DFT results

At the r²SCAN level, CuHg2TeO6 (C2/m, no. 12) shows a hole band mass in a direction inclined at 7° to [001] of 1.4 m_e, a b-axis hole effective mass of 1.7 m_e and a hole mass 7° off the bc-plane normal of 15 m_e.
At the r2SCAN+U level, Bi2NiO6 (P42/mnm, no. 136) shows an effective mass of holes in the a–b plane of 12 m_e and a hole mass parallel to the c-axis of 5.1 m_e.
According to r²SCAN, CaHfO3 (R-3c, no. 167) has an effective mass of holes in the a–b plane of 1.5 m_e and a hole mass parallel to the c-axis of 0.63 m_e.
According to r²SCAN, Ce3PuO8 (Cmmm, no. 65) has a hole mass parallel to the c-axis of 2.9 m_e.
According to r2SCAN+rVV10, C10H9BrN4OS (P-1) has an effective mass of holes at 10° to the a-axis of 5.5 m_e and a hole effective mass mh* at 12° from the b* axis of 31 m_e.
At the r2SCAN+U level, Co2GeO3 (P-1, no. 2) shows an effective hole mass 21° away from the [11−1] direction of 0.93 m_e, an effective hole mass 21° away from the [011] direction of 2.1 m_e and an effective hole mass 7° away from the [101] direction of 4.5 m_e.
According to r2SCAN+rVV10, C18H46Cl2N2O2Si2 (P-1, no. 2) has a hole effective mass mh* at 6° from the b* axis of 9.8 m_e and an effective mass of holes at 6° to the a-axis of 18 m_e.
According to r2SCAN+U, NaV2O5 (Pmn21) has a mh* along a of 3.2 m_e and a hole mass parallel to the c-axis of 12 m_e.
According to r²SCAN, BaSr3Np2N6 (C2/m) has a b-axis hole effective mass of 5.8 m_e and a hole mass parallel to the c-axis of 24 m_e.
According to r²SCAN, Lu2PuO6 (Immm) has a mh* along a of 1.1 m_e, a b-axis hole effective mass of 1.9 m_e and a hole mass parallel to the c-axis of 2.0 m_e.
At the r²SCAN level, ScHS (P-6m2, no. 187) shows an effective mass of holes in the a–b plane of 0.12 m_e and a hole mass parallel to the c-axis of 0.93 m_e.
According to r2SCAN+rVV10, Na3AuTe2 (R-3c, no. 167) has an effective mass of holes in the a–b plane of 1.2 m_e and a hole mass parallel to the c-axis of 0.68 m_e.
At the r²SCAN level, CaNb2O4 (Pbcm, no. 57) shows a mh* along a of 0.61 m_e, a hole mass parallel to the c-axis of 0.64 m_e and a b-axis hole effective mass of 0.98 m_e.
According to r2SCAN+rVV10, CuBrCl (Cm, no. 8) has a hole mass parallel to the c-axis of 1.6 m_e and a b-axis hole effective mass of 2.1 m_e.
According to r2SCAN+U+rVV10, Rb2WBr4F2 (C2/m, no. 12) has a hole mass 3° off the bc-plane normal of 2.8 m_e, a b-axis hole effective mass of 7.4 m_e and a hole band mass in a direction inclined at 3° to [001] of 14 m_e.
At the r²SCAN level, Ho3ONSe2 (C2/m, no. 12) shows a b-axis hole effective mass of 0.73 m_e, an effective mass of holes at 17° to the a-axis of 0.88 m_e and a hole mass 17° off the ab-plane normal of 2.5 m_e.